Computed values

* CoIn8 in P-62m, hexagonal: DFT (PBEsol) mean atomic volume 22.8 A^3/atom
* CaTiP2O8 in C2/m, monoclinic, ε_biax = +3.6% in the (100) plane, all other strains zero: r2SCAN meta-GGA average nearest-neighbor distance 1.636 Å, shortest P–neighbor distance in the first coordination shell 1.504 Å, longest center-to-vertex distance in the P coordination polyhedron 1.564 Å
* P2O3 (phosphorus trioxide) in R3m, rhombohedral: DSH calculated band-gap energy 7.40 eV
* CsNa2Sb in R-3m: DFT-LDA calculated min. direct gap 0.300 eV
* RhCu5 in C2/m: r2SCAN meta-GGA heat of formation 0.01 eV atom⁻¹
* CsKTl2Pb2 in P4mm, tetragonal: DFT (PBEsol) mean atomic volume 38.3 A^3/atom
* TiMnPd6 in P4/mmm, tetragonal: r2SCAN meta-GGA mean atomic volume 14.9 A^3/atom
* Pb5ZnSeTe5 in P3m1, trigonal: HSE06 hybrid DFT calculated min. direct gap 1.193 eV, hole eff. mass (directional harmonic avg.) 1.072 m₀
* Ta3W2Mo3 in Pmmm, orthorhombic, (001) in-plane biaxial strain of +2%: EAM (force field) mean atomic volume 16.8 A^3/atom
* Sr2UZnO6 in Fm-3m: PET-OMat-S (machine-learned potential) mean atomic volume 14.4 A^3/atom
* C8H7ClO2Ru in P-1, triclinic, external pressure of 4 GPa: PBEsol0 calculated band-gap energy 4.59 eV
* ordered Hf0.75Zr0.25O2 in Amm2, orthorhombic, (001) in-plane biaxial strain of +2%: evGW0@r2SCAN calculated band-gap energy 5.97 eV